Simulation summary

Compound  Functional  Remark  Binding energy of the free neutral atom to the sheet (positive if bound) [eV]
hafnium ad-atom on a single freestanding sheet of 2H-phase WS₂  rev-vdW-DF2  the same atoms are lower as another defect; not checked against measurements  2.05
ruthenium ad-atom on a single freestanding sheet of 2H-phase WSe₂  HSE06 hybrid DFT  the same atoms are lower as another defect; not checked against measurements  1.38
interstitial S inside the layer in free-standing monolayer 1T-HfS2  r2SCAN+rVV10  the same atoms are lower as another defect; depends on the cell's size; not checked against measurements  -0.87
Bi atom adsorbed on the surface of a freestanding 1T-SnS₂ monolayer  r2SCAN+rVV10  depends on the cell's size; not checked against measurements  0.92
Ni atom adsorbed on the surface of a freestanding 1T-PtS₂ monolayer  rev-vdW-DF2  the same atoms are lower as another defect; not checked against measurements  3.19
chromium ad-atom on a single freestanding sheet of 2H-phase MoSe₂  rev-vdW-DF2  not checked against measurements  1.15
Se_ad on the S-terminated surface of free-standing monolayer WSSe (Janus 2H)  HSE06 hybrid DFT  not checked against measurements  1.00
palladium ad-atom on a free-standing InSe sheet one layer thick  HSE06 hybrid DFT  not checked against measurements  2.19
interstitial of Ni within the atomic layer of free-standing single-layer GaSe  rev-vdW-DF2  not checked against measurements  4.04
adsorbed Cl adatom on a free-standing pentagonal PdS₂ sheet one layer thick  HSE06 hybrid DFT  not checked against measurements  0.94
aluminum ad-atom on a single freestanding sheet of 2H-phase MoS₂  rev-vdW-DF2  depends on the cell's size; a carrier spreads over the cell; not checked against measurements  1.60
intralayer Ni interstitial in free-standing monolayer 2H-MoTe₂  HSE06 hybrid DFT  not checked against measurements  2.45
Au adatom on free-standing monolayer GeSe (puckered)  rev-vdW-DF2  not checked against measurements  1.61
free-standing monolayer phosphorene with an N adatom  rev-vdW-DF2  the same atoms are lower as another defect; not checked against measurements  3.79
hydrogen ad-atom on a free-standing GaTe sheet one layer thick  r2SCAN+rVV10  the same atoms are lower as another defect; not checked against measurements  0.55